{"compound": "Ti on Si's site near the interface of SiO2 on Si3N4", "system": "1.1 Å into the amorphous SiO2 from interface 2, at a site bonded to 1 N + 3 O", "method": "HSE06", "remark": "one site in one model; shallow levels aren't counted", "stable charge state at the a-Si₃N₄ VBM [e]": 0.00, "stable defect charge for the Fermi level at the bottom of the conduction band of amorphous Si₃N₄ [e]": -1}